First-principles data

tetragonal Ga5PAs2Sb2 (I-4m2, tetragonal) by PBEsol => formation energy -0.2 eV/atom
delta′-niobium nitride by TM => density of states within about 0.4 eV of the Fermi level 0.205 states/eV per atom
rhombohedral Pt2NiAl4 (R-3m, rhombohedral), (10-10) slab, 3.6 Å thick film by HISS (remark: doubtful: it includes the strain energy of another functional's geometry) => surface energy 1.9 J/m2
hexagonal Zr5Pb3S (P6_3/mcm, hexagonal), Se_S center, 1 out of 4 by r2SCAN => lattice constant a 8.666 Å, lattice constant c 6.077 Å, mean distance from the doped site to its 6 nearest neighbours 2.725 Å, change in volume per atom 0.660 %